a-InGaZnO4 cooled at a rate of 3 × 10¹² K/s, Zn atom (bonded to 5 O at 1.88 to 2.47 Å), defect-free, quenched sample 3
functional: r²SCAN
remark: such values missed their lab check; a learned potential made the glass
⁶⁷Zn quadrupole coupling C_Q (eQV_zz/h): -26.9 MHz
EFG tensor asymmetry: 0.32

adsorbed tin cluster of 3 atoms on single-layer MoS2, lowest form found, unreacted with the surface
functional: GGA-PBEsol
remark: the same calculation in r2SCAN+rVV10 missed its lab check
Eb/n relative to isolated adatoms (positive = attractive): 1.27 eV
energy to remove one atom from the cluster as an isolated adatom: 1.97 eV

4H-SiC in P63mc, N on C's site next to P on C's site, 4H polytype, charge +1, spin 1/2, on the hexagonal site of C and the hexagonal site of C, about C1 symmetry
functional: HSE
remark: sensitive to the k-mesh
sum of C atomic spin populations: 0.25 electrons
sum of N atomic spin populations: 0.06 electrons
sum of P atomic spin populations: 0.01 electrons
sum of Si atomic spin populations: 0.68 electrons

wurtzite GaN with Sc on 33.3% of the cation sites, stress-free, one quasi-random Ga32Sc16N48 cell, uniform polarization reversal through the layered hexagonal structure
functional: r²SCAN
remark: the same calculation in r2SCAN+rVV10 missed its lab check; real films switch at far lower fields
intrinsic coercive field from the maximum slope of the switching path, forward: 20.3 MV/cm
intrinsic coercive field from the maximum slope of the switching path, backward: 20.3 MV/cm

the transition state of the gas-phase reaction Si(OCH3)3(CH2CH2CH3) + cyclo[NHSiH2NHSiH2] → Si(OCH3)2(CH2CH2CH3)(cyclo[NSiH2NHSiH2]) + CH3OH, singlet path; second reactant: a molecular model of a silazane ring of two Si; surface modeled: silicon nitride
functional: ωB97X-D3(BJ)
d(H–O) of the forming bond: 1.25 Å
MBO(H···O) for the bond being formed: 0.42

AlN(10-10), with one NH2 on each top Al and one H on each top N, band of the Al-N stretch of NH2 bonded to Al (mixed with the motion of the slab's own bonds; the lower in wavenumber of 2 such; 2 modes per cell) at the reacting site before the step N-H* + Hf(NMe2)4 → N-Hf(NMe2)3* + HNMe2, 0.9 nm² cell
functional: GGA-PBEsol
remark: not checked against measurements
IIR per cell (E ⊥ surface): 0.5 km/mol

gaseous ZrCl(OH), name: chloro(hydroxo)zirconium
functional: PBE0-D3(BJ)//ωB97X-D3(BJ)
remark: not checked against measurements; a ground state's spin is unsure; not a one-electron transition, so may not be a spectrum's first strong band
ionization energy without geometry relaxation: 7.01 eV

pair of neutral Ar and Pt atoms in vacuum, lowest electronic state found, relative to the separate atoms
functional: scalar-relativistic r2SCAN
remark: not checked against measurements
pair interaction energy at an interatomic distance of 0.7 Å: 635.6 eV
pair interaction energy at an interatomic distance of 0.8 Å: 378.8 eV
pair interaction energy at an interatomic distance of 0.9 Å: 228.9 eV

C6H10NO6⁺(aq), singlet, protonated at amine N and carboxyl O ×3; ligand, in any protonation state: nitrilotriacetate
functional: ωB97M-V/SMD//B3LYP-D4 with 12 explicit outer waters
average net IAO charge on all outer waters combined: 0.32 e

BN in F-43m, γ-line for a rigid shift of 1/2[1-10] on the (111) plane, in the shuffle set, under 2% tensile biaxial strain in the plane
functional: r²SCAN
remark: not checked against measurements
unstable stacking fault energy γ_usf with in-plane relaxation also allowed: 7065 mJ/m²
normalized displacement at the GSFE curve maximum, with sideways relaxation also allowed: 0.5

aqueous-phase conversion of [IrCl5(H2O)]²⁻ to [IrCl6]³⁻ by uptake of Cl⁻ and loss of H2O
functional: LC-ωPBE-D3(BJ)/SMD//B3LYP-D4 with no outer waters
remark: the same calculation in ωB97M-V/SMD missed its lab check; the method's mean absolute error on like measurements is 8.8 log units
log10 K_assoc at T = 25 °C: -0.8

Co(CH2CHCH2)* + O* → Co(CH2CHCH)* + OH* step on the (0001) surface of Co
functional: rev-vdW-DF2
remark: this method missed its lab check
ETS − EIS, with the reactants adsorbed separately as the initial state: 1.15 eV